Computed values

Task: estimate the vdW-DF-C09 result for CdTa2O6 (C2/m).
Answer: me* 0.86 m_0

Task: estimate the r2SCAN result for Hf2N2Se (P63/mmc) (-0.8% biaxial strain in the (0001) plane).
Answer: me* 0.42 m_0

Q: What does HSE06 give for Ga2SiGeO6 (P31m)?
A: The me* is 0.33 m_0.

Task: estimate the PBEsol result for LaNa₂Se₄Y (P2/m) (remark: doubtful).
Answer: me* 0.52 m_0

Task: estimate the HSE06 result for scheelite-type SrMoO4 (I41/a) (at 12 GPa).
Answer: me* 2.63 m_0

Q: What does HSE06 give for Br₂Cl₂H₂LiRb (C2) (+1.2% axial strain in the [010] direction)?
A: The me* is 0.44 m_0.

Q: What does TASK give for C17H13F3O5S (P-1) (remark: doubtful)?
A: The me* is 6.59 m_0.

Q: What does PBEsol+D3 give for potassium lanthanum sulfide (R3̄m)?
A: The me* is 0.65 m_0.

Q: What does PBEsol give for AsF₆RbTl₂ (Fm3̄m)?
A: The me* is 0.74 m_0.

Task: estimate the LDA result for Ca₅P₈ (C2/m) (under biaxial strain of +2% in the (001) plane).
Answer: me* 0.50 m_0

Task: estimate the r2SCAN result for CdHgSi₂Te₈Tl₄ (P4̄2m).
Answer: me* 0.19 m_0

Task: estimate the WC result for Zn2MoO4 (C2/c) (remark: doubtful: the cell may not be fully relaxed).
Answer: me* 0.46 m_0